At the DFT (r2SCAN) level, the Y5S6(010) surface (C2/m, no. 12) (5.8 Å thick film) shows a mean distance to the nearest neighbour of 2.704 Å, a distance between the film's outermost nuclei of 4.128 Å and a shortest distance between two atoms of 2.648 Å.

At the DFT (LDA) level, the (11-20) surface of Ge9C (R3m) (3.9 Å film) shows a theoretical band gap of 0.4 eV.

According to DFT (PBEsol), W substituting for V in Sc3VRu4 (R-3m) (1 in 4) has a density of states within about 0.4 eV of the Fermi level of 0.577 states/eV per atom.

At the DFT (PBEsol) level, the Au4GeBi2(110) surface (P21/m, no. 11) (9.0 Å thick film) shows a density of states within about 0.2 eV of the Fermi level of 0.327 states/eV per atom.

At the hybrid DFT (HSE06) level, a neutral Y vacancy in YRh2As2 (P4/nmm) (30-atom cell) shows a density of states within about 0.4 eV of the Fermi level of 0.445 states/eV per atom.

According to DFT (r2SCAN), a Ge dopant on an O site (GeO) in cassiterite (SnO2) (6.25% Ge doping) has a lattice constant a of 4.906 Å, a lattice constant c of 3.277 Å, a mean distance from the doped site to its 3 nearest neighbours of 2.432 Å and a change in volume per atom of 8.152 %.

At the r2SCAN+rVV10 level, a Ga dopant on a Zn site (GaZn) (8-fold site) in YNiZn4 (P-6m2, no. 187) (12.5% Ga doping) shows a density of states within about 0.4 eV of the Fermi level of 0.460 states/eV per atom.

According to hybrid DFT (HSE06), La3YSc2O9 (Cm) has a theoretical widest gap near the Fermi level of 5.199 eV and a theoretical gap between filled and empty levels of 5.199 eV.

At the hybrid DFT (HSE06) level, a Li dopant on a Ge site (LiGe) in double perovskite MgLa2GeO6 (site fraction 1/4) shows a theoretical widest gap near the Fermi level of 4.403 eV, a net spin moment of the cell of 3 μB, a largest spin moment on one atom of 0.442 μB and a theoretical gap between filled and empty levels of 1.033 eV.

At the DFT (r2SCAN) level, Rb2OsF6 (Fm-3m, no. 225) shows a largest spin moment on one atom of 1.183 μB.

At the MACE-MPA-0 (machine-learned potential) level, Fe5Ir4 (I4/mmm, no. 139) (remark: not the ground state) shows a shear modulus (Hill average) of 104.9 GPa, a Young's modulus (Hill average) of 267.0 GPa, an elastic constant C11 of 348.1 GPa, an elastic constant C12 of 94.35 GPa, an elastic constant C13 of 152.2 GPa and an elastic constant C33 of 272.2 GPa.

According to r2SCAN+D3(BJ), the Pt5PdGe2Si(010) surface (Amm2, no. 38) (5.7 Å thick film) has a work function of 5.1 eV.

At the DFT (PBEsol) level, TaNb3Ni4 (I4mm) shows a volume of 14 Å³ per atom.

According to PET-MAD-S 1.6 (machine-learned potential), a neutral vacant N site (VN) (next to 6 Hf) in Hf6TiC5N2 (Cm, no. 8) (relative to the pure elements, supercell of 42 atoms) has a formation energy of 3.8 eV.

According to GAM, a neutral vacant Te site (VTe) (next to 4 Cd and 2 Mg) in ordered Mg0.5Cd0.5Te (C2/m, no. 12) (relative to the pure elements, supercell of 48 atoms) (remark: doubtful: it includes the strain energy of another functional's geometry) has a formation energy of 0.2 eV.

According to r2SCAN+SOC, a neutral vacant Pd site (VPd) in Pt2PdZn4 (I4/mmm, no. 139) (28 atoms per supercell) has a density of states within about 0.4 eV of the Fermi level of 0.254 states/eV per atom.